Simulation summary

Q: What does WC give for rhombohedral ordered Hg0.25Zn0.75S [R3m]?
A: The hole mass (harmonic mean over directions) is 0.358 m_e.

Task: estimate the mTASK result for Ba2Bi2O5 [Ima2].
Answer: hole mass (harmonic mean over directions) 0.327 m_e

Task: estimate the HSE06+D3(BJ) result for monoclinic ruthenium tetroxide [C2/c] ((100)-plane biaxial strain: -1%) (remark: doubtful).
Answer: hole mass (harmonic mean over directions) 2.281 m_e

Q: What does PBEsol give for Sr2CaGa2P4 [P1]?
A: The hole mass (harmonic mean over directions) is 0.299 m_e.

Task: estimate the r²SCAN result for trigonal Sn2Mg2SSe3 [P3m1] (remark: doubtful).
Answer: hole mass (harmonic mean over directions) 0.557 m_e

Task: estimate the r²SCAN result for tetragonal Hf2ZrGeO8 [P-42m] (remark: doubtful).
Answer: hole mass (harmonic mean over directions) 2.797 m_e

Task: estimate the LDA result for SnGeO3 [P21/m].
Answer: hole mass (harmonic mean over directions) 1.407 m_e

Task: estimate the r²SCAN result for CuNb2O6 [C2/m] (remark: not the ground state; doubtful).
Answer: hole mass (harmonic mean over directions) 2.848 m_e